When Ba2LaBiO6 (monoclinic double perovskite, C2/m) is measured, the optical gap is 1.77 eV (powder, diffuse reflectance). When Ba2LaBiO6 (phase not stated) is measured, the optical gap is 1.77 eV (powder, diffuse reflectance). At the r2SCAN level, Ba2LaBiO6 (P21/c) shows a theoretical smallest valence-to-conduction band separation at the same k-point of 2.74 eV and a theoretical energy gap including spin-orbit interaction of 2.61 eV.
According to r2SCAN, Ta2VMn3 (P63/mmc) has a magnitude of e²qQ/h at the V site of 3.16 MHz, a frequency of the uppermost V NQR line of 0.674 MHz, a V_zz at the Mn nucleus of 1.62 ×10²¹ V/m², a quadrupole asymmetry parameter for manganese of 0.25, a magnitude of e²qQ/h at the Mn site of 12.9 MHz and a frequency of the uppermost Mn NQR line of 3.82 MHz.
At the r2SCAN level, Gd2(CN2)NCl (Cmmm) shows a Weiss constant θ of -22 K.
According to r2SCAN, TlReF6 (C2/m) has a magnitude of the spin contribution to the rhenium magnetic moment in the presence of SOC of 0.88 Bohr magnetons and a total spin moment (SOC included) of 1.94 μB per formula unit.